Formula	Case	Method	Remark	Result
hydroxylated m-HfO₂(1̄11) with 2.3 terminal and 2.3 bridging OH groups per nm²	band of the rock of CH3 bonded to N (the highest in wavenumber of 3 such; one mode per cell) at the reacting site after the step O-H* + SiMe2(NMe2)2 → O-SiMe2(NMe2)* + HNMe2, lateral cell size 1.3 nm²	rev-vdW-DF2	not checked against measurements; the product may have lower forms	infrared intensity (per cell, field normal to the surface) 1.4 km/mol
uncharged aqueous species [Ti(C₄H₄O₆)(OH)₂(H₂O)₂]	distorted octahedral, singlet, ligand bound by 1 alcohol O and 1 carboxyl O, protonated at alcohol O and carboxyl O; ligand, in any protonation state: L-tartrate	B3LYP-D4/C-PCM with no outer waters	-	highest harmonic wavenumber 3814 cm-1
aqueous cleavage of the Si-C bond of Si(OH)3-CH=CH2 (a cluster model of a low-k film, as made or after a plasma) by OH⁻	3 extra explicit H2O, [etchant] = 1 M, associative pathway	DLPNO-CCSD(T)/CBS//B3LYP-D4 plus ωB97M-V/SMD solvation	this method missed its lab check	Gibbs energy of the reactant complex relative to the separated reactants (25 °C) -7.9 kJ/mol; Gibbs energy of the first transition state relative to the separated reactants (Si-O forms, 25 °C) 51.0 kJ/mol; Gibbs energy of the intermediate relative to the separated reactants (adduct, 25 °C) 26.8 kJ/mol; Gibbs energy of the second transition state relative to the separated reactants (Si-C breaks and H transfer, 25 °C) 103.5 kJ/mol; Gibbs energy of the product complex relative to the separated reactants (25 °C) -100.9 kJ/mol
Y-doped ferroelectric HfO₂ (Pca21, 6.25% cation substitution, 1.56% of O sites vacant for charge compensation) with dopants filling adjacent (001) cation planes one after another	fully relaxed Hf₃₀Y₂O₆₃ supercell, single-domain, x_1 along the long axis and x_3 along P, with P referenced to fluorite	DFT-HSE06	not checked against measurements	elastic constant C44 92 GPa; elastic constant C55 82 GPa; elastic constant C66 123 GPa